DFT results

| compound | symmetry | theory | remark | energy of mixing from Pt and Ag in the Fm-3m structure [meV/atom] |
|---|---|---|---|---|
| AgPt | P4/mmm | DFT (LDA) | doubtful: the cell and its end members may not have kept one structure | 62.97 |